DFT results

formula, case, theory, remark, A_iso(⁶⁹Ga) [MHz], ⁶⁹Ga anisotropic hyperfine parameter b (A∥ = a + 2b) [MHz]
alpha-gallium mononitride, "Na_{Ga}, charge 0, spin 1, about Cs symmetry, nucleus: Ga with 4 N at 1.93 to 1.94 Å, 1.94 Å from the atom with the most spin, mean of 2 alike, the lower in isotropic coupling's size of 2 such", PBEsol on HSE06 geometries, the isotropic part lacks core polarization, -35.5, 0.98